Computed values

| Crystal | Symmetry | System | Theory | Remark | Electron affinity [eV] | experimental value |
|---|---|---|---|---|---|---|
| rhombohedral bismuth selenide | - | ultrathin sheet, 3-layer slab | DFT (LDA) | - | 5.45 | - |
| Al3P2As (11-20) surface | P3m1, No. 156 | slab thickness = 9.8 Å | HSE06@PBE | - | 4.45 | - |
| HfSnO4 | Cmmm | (100) surface, 6.8 Å film | MS2 | - | 5.76 | - |
| magnesium zinc oxide Mg2ZnO3 | - | (001)-cut slab, ~9 Å thick ({110} of the parent cubic lattice), outermost Mg replaced by Cd | PBE+rVV10L | - | 4.36 | - |
| villiaumite (sodium fluoride) | - | (001) facet, slab thickness = 4.7 Å | DFT-PBE | - | 1.29 | - |
| BiSbTe3 | R3m | sheet, 2 layers | HSE06@PBE | doubtful | 4.24 | - |
| ordered Sn0.25Si0.75 (010) surface | Fmm2, No. 42 | 4.8 Å film with H-terminated surfaces | DFT-PBEsol | - | 3.99 | - |
| gallium aluminum phosphide Ga2AlP3 | - | (010)-cut slab, ~12 Å slab cut parallel to the {110} planes of the cubic parent structure | DFT-PBE | - | 4.30 | - |
| wurtzite MgO | P63mc | (10-10) surface, 11.4 Å film | DFT-PBEsol | - | 2.59 | MgO (Fm-3m): electron affinity 1 eV |
| Bi2InSbTe6 | Pm | sheet, 1 layer | PBE+D3 | doubtful | 4.79 | - |
| Bi4Sb2Te9 | - | ultrathin sheet | r²SCAN+rVV10 | - | 4.40 | - |
| indium gallium arsenide In2GaAs3 | Cc, No. 9 | (010) facet, slab thickness = 19.0 Å | DFT-PBE | - | 4.34 | - |
| Al5P3As2 | R3m | (11-20) surface, 5.9 Å film | DFT-PBEsol | - | 5.21 | - |
| ScCuS2 | P3m1 | (11-20) surface, 5.6 Å film | DFT-PBE | - | 4.00 | - |
| Sn2BiSb3Te8 | Pm, No. 6 | ultrathin sheet, 2-layer slab | PBE0@PBE | - | 3.98 | - |
| rock-salt lead telluride (001) surface | - | slab thickness = 9.7 Å | DFT-PBE | - | 3.81 | PbTe (cubic, Fm-3m): electron affinity 4.6 eV (298 K) |